Computed values

non-crystalline In–Ga–Zn oxide with [In]:[Ga]:[Zn] = 2:1:2, Ga atom (with a share of the trapped electrons; neighbours O at 1.92, 1.94 and 1.97 Å; nearest metal Zn at 2.41 Å; 1.82 Å from the defect) at an O vacancy holding one H (charge -1; as H on metal; the missing O was bonded to 1 In, 1 Ga and 1 Zn; nearest metals Ga at 1.8 Å, Zn at 1.9 Å, Zn at 2.5 Å, In at 2.7 Å and Ga at 3.6 Å) | HSE06 on r2SCAN geometries (remark: such values missed their lab check; a learned potential made the glass; it may ionize in a larger cell; metals trap two of the electrons, and in HSE06 such forms are almost never as stable as charge +1) | ⁷¹Ga NMR quadrupolar coupling parameter C_Q: -28.7 MHz | η (EFG): 0.41
rs-CaO (16-f.u. supercell, 4 Ca replaced with Ba), one SQS supercell relaxed to zero stress, P1 symmetry, pseudocubic a ≤ b ≤ c | r2SCAN+rVV10 (remark: this method missed its lab check) | soft-mode frequency along the a axis: 139 cm^-1 | soft-mode frequency (E ∥ b): 107 cm^-1 | soft phonon frequency for polarization along c: 146 cm^-1 | soft-mode share of the a-axis lattice permittivity: 0.14 | proportion of the ionic dielectric response along b arising from the soft phonon: 0.11 | soft-mode share of the c-axis lattice permittivity: 0.21
gaseous GeMe(OMe), name: methoxo(methyl)germanium | binary-encounter-Bethe (BEB) theory on G0W0 levels//ωB97X-D3(BJ) (remark: not checked against measurements) | Maxwellian electron-impact ionization rate coefficient at Te = 2 eV: 4.4e-16 m³/s | Maxwellian electron-impact ionization rate coefficient at Te = 3 eV: 3.1e-15 m³/s | Maxwellian electron-impact ionization rate coefficient at Te = 5 eV: 1.8e-14 m³/s | Maxwellian electron-impact ionization rate coefficient at Te = 10 eV: 8.7e-14 m³/s
amorphous CaMgSi2O6 network, reaction Mg-O + HF → Mg-F + H-O of one molecule with one Mg-O bond, one typical site: 1.97 Å bond, attacked Mg with 4 O neighbors, leaving O with 1 Si and 2 Mg neighbors, angles to the bond 112° and 125° | PBE0-D3(BJ) on r2SCAN+rVV10 geometries (remark: the same calculation in r2SCAN+rVV10 missed its lab check on reaction energies; a learned potential made the glass; other bonds change too; the search is unsure in glasses with a metal; the molecule falls apart with no barrier; the attacked bond doesn't fully break) | energy of reaction from the separated gas molecule and glass, negative when energetically favored: -0.25 eV
amorphous Ga-Zn mixed oxide with a molar Ga-to-Zn ratio of 1:5, Zn atom (bonded to 4 O at 1.89 to 1.99 Å), pristine structure from quench run 4 | r²SCAN (remark: such values missed their lab check; a learned potential made the glass; the sign means little, as η is near 1) | ⁶⁷Zn NQCC (C_Q): -17.1 MHz | η (EFG): 0.94
amorphous In-Ga-Zn oxide (In:Ga:Zn = 1:3:2), Zn atom (bonded to 4 O; 2.82 Å from the defect) at interstitial H (charge -1; as a hydroxyl; nearest metals Ga at 2.4 Å, Zn at 2.5 Å, In at 2.6 Å, Zn at 2.8 Å and Zn at 2.8 Å) | r²SCAN (remark: such values missed their lab check; a learned potential made the glass; metals trap two of the electrons, and in HSE06 such forms are almost never as stable as charge +1) | ⁶⁷Zn NQCC (C_Q): 36.5 MHz | η (EFG): 0.10
NiO(100) surface without adsorbates, recoil ejection of Ni from the surface, Ni atom 0.01 Å below the topmost atom, with 5 Ni-O bonds to the surface, recoil along the outward surface normal, 1.38 nm² cell, 0 K | r²SCAN | mean length of its Ni-O bonds to the surface before the kick: 2.07 Å | Bader partial charge on the recoil nickel atom before it is kicked: 1.21 e | average net atomic charge (Bader) per O atom bonded to it before the recoil is applied: -1.21 e
amorphous La2Si2O7 network, reaction Si-O + H2S → Si-SH + H-O of one molecule with one Si-O bond, at one 1.61 Å bond chosen for a low-energy saddle point, where the Si under attack has 4 O neighbours and the leaving O has 1 Si and 2 La, its other bonds lying at 99° and 109° to this one | PBE0-D3(BJ) on r2SCAN+rVV10 geometries (remark: barely checked against measurements; a learned potential made the glass; other bonds change too; probably about 0.2 eV too low, to judge by coupled cluster on molecules; the search is unsure in glasses with a metal; includes the molecule's move from another atom, where it may react more easily; the attacked bond doesn't fully break) | barrier height from the molecule's lowest-energy configuration adjacent to the bond: 0.52 eV
gaseous c-C5F8, name: octafluorocyclopentene | G0W0@ωB97X-D3(BJ)//ωB97X-D3(BJ) | electron binding energy of occupied level 1, numbered downward from the highest with degenerate levels taken together: 11.7 eV | electron binding energy of occupied level 2, numbered downward from the highest with degenerate levels taken together: 13.2 eV | electron binding energy of occupied level 3, numbered downward from the highest with degenerate levels taken together: 14.0 eV | electron binding energy of occupied level 4, numbered downward from the highest with degenerate levels taken together: 15.7 eV | electron binding energy of occupied level 5, numbered downward from the highest with degenerate levels taken together: 15.8 eV | electron binding energy of occupied level 6, numbered downward from the highest with degenerate levels taken together: 16.2 eV
MoOCl adsorbed on Si-terminated Mo3Si(110) precovered with 11.8 O per nm², 1.35 nm² cell | RPBE//rev-vdW-DF2 (remark: the same calculation in rev-vdW-DF2 missed its lab check on clean surfaces; the surface itself rearranges; the layer rearranges into a higher form than its reference, and a lower one may exist; the layer has a lower arrangement that the search missed) | adsorption energy E_ads (negative = bound): -3.37 eV | change in adsorption energy relative to the clean surface (positive = weaker binding): 0.56 eV
near-interface Se vacancy in the amorphous Al2O3/monolayer WSe2 stack, 1.6 Å from interface 1 on the monolayer WSe2 side, 3-fold W-coordinated site | r2SCAN+rVV10 (remark: one site in one model; one charge is only metastable; includes a wider rearrangement of the stack; the same calculation in HSE06 missed its lab check) | Fermi level at the -1/-2 charge-state crossover, relative to the monolayer WSe2 VBM: 1.67 eV
Pca2₁ ZrO2 with Mg on 6.25% and Nb on 12.5% of the cation sites, σ = 0, Zr26Nb4Mg2O64 SQS (one configuration), homogeneous P reversal through P4_2/nmc | HSE06 on r2SCAN+rVV10 geometries | calculated E_gap (at the transition state): 4.62 eV
rutile stannic oxide, Mg_Sn, M_tot = 1 μ_B at q = -1, M_tot = 0 μ_B at q = -2 | HISS (remark: such values missed their lab check) | FWHM at 0 K of the luminescence from electron capture by a centre of charge -1: 0.56 eV
β-Si3N4(0001) with 6.0 NH2/nm² and 6.0 NH/nm², band of the N-H stretch of hydrogen-bonded NH2 bonded to Hf and Si (one mode per cell) at the reacting site after the step N-H* + HfI4 → N-HfI3* + HI, cell covering 1.5 square nanometres | r2SCAN+rVV10 (remark: not checked against measurements; the product may have lower forms) | out-of-plane IR intensity per cell: 17 km/mol
van der Waals bilayer of WSSe in AbA BcB registry with the Se sides of its two Se-W-S layers facing each other, εxx = εyy = -2%, atomic planes listed from the bottom, A/B/C for anions and a/b/c for cations | rev-vdW-DF2 with spin-orbit coupling (remark: not checked against measurements) | splitting between the two highest valence bands at K: 43 meV | V_top − V_bottom (mean electrostatic potential at each layer's atoms): -28.2 mV
one B atom on free-standing monolayer h-BN with a four-atom hole (one N and its three neighbours) whose 6 rim atoms each carry one H | rev-vdW-DF2 on r2SCAN+rVV10 geometries (remark: barely checked against measurements; a lower state that displaces an atom of the sheet isn't counted) | BE at the most stable site (vs. gas-phase atom, positive if bound): 2.44 eV | energy relative to an adatom on the pristine sheet, at its deepest site: -1.79 eV
α-cristobalite SiO2(101) with 4.9 × 10¹⁴ NH2 cm⁻², etch step (*O)2SiF2 + H2O(g) → (*O)SiF2(OH) + *OH (H2O breaking the Si-O back bond; once the site has reacted with 1 HF), computational cell spanning 1.63 nm² in the surface plane | r2SCAN+rVV10 (remark: the surface is metastable, as it has a lower form) | calculated initial thin-slab band gap including surface states: 5.37 eV | calculated band gap of the thin slab with adsorbed products, including surface states: 5.08 eV
one adsorbed Re atom on the bare (10-10) surface of AlN | r2SCAN+rVV10 (remark: functionals disagree on its spin) | shortest distance to an N atom at the most stable adsorption site: 1.86 Å | elevation above the unadsorbed surface's outermost atom at the energetically lowest site: 1.57 Å | net atomic charge from Bader analysis at the most stable site: -0.37 e | size of the adatom's Hirshfeld spin moment at its lowest-energy binding site: 2.62 μB
hydroxylated α-Al2O3(1-102), with 4.1 terminal OH and 4.1 bridging OH per nm², after replacing 5.8 OH per nm² by Cl, simulation cell with a 1.22 nm² cross-section parallel to the surface | rev-vdW-DF2//r2SCAN+rVV10 (remark: a rebuilt layer, which a real surface needn't reach; the starting surface has a lower form) | change in vacuum level on surface modification, aligned to the potential in the slab interior: 1.54 eV
a shorted capacitor of polar (Pca21) Hf0.5Zr0.5O2 (001) between Ti-ended TiN(111) electrodes, 8 cation planes thick, ordered alloy, rock-salt TiN strained to fit the film, abrupt single-domain model, polarization counted from cubic fluorite, with 1/2 O removed and 1/2 F added for each outermost cation at its top interface, polarized away from the top interface | LDA on r2SCAN+rVV10 geometries (remark: not checked against measurements; the film became distorted at an interface; the reference film became distorted at an interface; includes any change in the interface's reconstruction) | energy change from the stoichiometric interface (relative to O2 and F2 at 0 K, uncorrected): 0.97 eV per O replaced
gallium(III) arsenide, nearest-neighbor S_As–H_i pair, charge 0, C3v symmetry, local vibrational mode: the 2nd highest of 4, a bend or wag of H across its bond to Ga, 2-fold degenerate | r²SCAN | vibrational frequency in the harmonic approximation: 754 cm^-1 | harmonic frequency calculated in the 64-atom host supercell with one k-point: 783 cm^-1 | harmonic frequency with the defect's H replaced by D: 536 cm^-1
MoO2Br2(ads) → MoO2Br(ads) + Br(ads) on Mo(110) at a C2H5 precoverage of 3.6 nm⁻², 1.12 nm² of surface per periodic cell | harmonic transition-state theory on r2SCAN+rVV10//rev-vdW-DF2 (remark: the same calculation in rev-vdW-DF2 missed its lab check on clean surfaces' barriers; the layer rearranges into a higher form than its reference, and a lower one may exist; the saddle has no imaginary mode on a rigid slab; may be too fast, as any rise to the separated fragments isn't counted) | log10 of the forward rate coefficient in s⁻¹ at 200 °C: 8.0 | log10 of the forward rate coefficient in s⁻¹ at 300 °C: 8.9 | log10 of the forward rate coefficient in s⁻¹ at 400 °C: 9.5
amorphous In-Zn mixed oxide with a molar In-to-Zn ratio of 5:1, O atom (bonded to 2 In and 1 Zn; 2.85 Å from the defect) at an O vacancy (charge +2; the missing O was bonded to 4 In; nearest metals In at 2.0 Å, In at 2.5 Å, In at 2.9 Å, In at 3.0 Å and Zn at 3.2 Å) | r²SCAN (remark: such values missed their lab check; a learned potential made the glass; includes a lasting rearrangement of the glass) | C_Q(¹⁷O): 5.05 MHz | η (EFG): 0.36
polar o-phase (Pca21) Hf0.5Zr0.5O2 (010) film with 6 layers of metal ions and vacuum on both sides, polar axis c, Hf and Zr in alternate planes, 2×1 cell, bare, doped with 2 La for Hf and 1 O vacancy per 53 Å² cell, dopants in the outermost cation layer | r2SCAN on r2SCAN+rVV10 geometries (remark: not checked against measurements; includes a lasting rearrangement of the host) | solution energy (hexagonal La2O3 consumed, monoclinic HfO2 formed): -0.612 eV per La | doping-induced shift of the dopant-side vacuum level relative to the far-side vacuum level: -2.22 eV
amorphous HfO2 surface with F at an areal density of 6.7 atoms/nm², surface Hf atom (bonded to 5 O and F, and to Cl of the adsorbate; 3.2 Å below the adsorbate-free surface's top heavy atom) beside reacted HCl (split into Cl (on Hf) and H (on O)), surface coverage 0.84 nm⁻² | PBEsol ΔSCF on r2SCAN+rVV10 geometries (remark: its lab check passed, but had no case like this; one small patch, and a learned potential made the glass; the surface is metastable, as it has a lower form; other products may be lower; less sure for a transition metal in a compound) | XPS chemical shift of Hf 4f7/2 from the substrate component: 0.46 eV
amorphous SiO_x (x = 1.5) in a supercell of composition Si44O66, one Ar atom, at one cell's bottleneck, in a ring of 8 Si and 7 O atoms, centred 2.11 Å from the nearest atom of the undisturbed glass, closest contact Ar to O 2.58 Å | r2SCAN on r2SCAN+rVV10 geometries (remark: not checked against measurements; the glass is a bond-switching model) | bottleneck energy of the easiest permeation path through the glass, relative to the permeant in vacuum: 1.38 eV | diffusion energy barrier ΔE_diff (top of the easiest pathway through the glass, with the lowest-energy site as zero): 1.42 eV
tetragonal BaTiO3 [P4mm], Pd on Ba's site, with the pure elements as reservoirs | HSE (remark: the perfect host is probably unstable at 0 K; a hybrid suits this metal reservoir poorly; not checked against measurements) | energy of defect formation with the Fermi level at the gap centre: 6.54 eV | ground-state defect charge for EF − EV = Eg/2: 0.00 e | formation energy at the VBM for charge state +2: 5.25 eV | formation energy at the VBM for charge state +1: 5.62 eV | formation energy at the VBM for charge state 0: 6.54 eV | formation energy at the VBM for charge state -1: 9.31 eV
amorphous In-Ga oxide (In:Ga = 1:2), In atom (bonded to 5 O; 3.29 Å from the defect) at an O vacancy holding one H (charge +1; as H on metal; the missing O was bonded to 2 Ga; nearest metals Ga at 1.8 Å, Ga at 2.0 Å, Ga at 2.7 Å, In at 3.3 Å and In at 3.6 Å) | r²SCAN (remark: such values missed their lab check, which had only other elements; a learned potential made the glass) | C_Q(¹¹⁵In): 254 MHz | η (EFG): 0.66
Pca2₁ Hf0.5Zr0.5O2 with Ba on 3.12% and Ta on 6.25% of the cation sites, zero pressure, single Zr15Hf14Ta2BaO64 SQS realization, lowest switching path found with all atoms free to move independently, 32 f.u. | HSE06 on r2SCAN+rVV10 geometries (remark: the saddle is unconfirmed) | calculated E_gap (at the transition state): 5.30 eV
InP (110) surface, no adsorbates, etch step *InF + F2(g) → *InF-F + F (on 1 P), where F is shared with In (F2 splitting its F-F bond; once the site has reacted with 1 F2), simulation cell with a 1.47 nm² cross-section parallel to the surface | r2SCAN+rVV10 (remark: the saddle covers only a later part of the step) | Bader charge of the reacting In atom at the transition state: 1.29 e | Bader charge of the reacting P atom at the transition state: 0.25 e
wet-etch step in which HF in water breaks the Si-N bond of the SiBN cluster model Si(NH2)3-NHBH2, explicit solvation by 3 further H2O, 1 mol dm⁻³ etchant, by an associative mechanism | r2SCAN-D4/SMD//B3LYP-D4 (remark: this method missed its lab check; probably overstates the barrier, as another protonated group would leave first; ωB97M-V's Si-N barriers are far below those from measured etch rates) | Δ‡G at 25 °C (greatest increase from the reactants or any preceding local minimum): 85.6 kJ/mol
gaseous Zr(C6H10NO)2(NEt2)2 (C6H10NO has SMILES CN=C(C)C=C(C)[O-]), from the crystal with space group C2/c, 2 formula units per primitive cell | rev-vdW-DF2 | harmonic wavenumber of the lowest-frequency vibrational mode: 27 cm^-1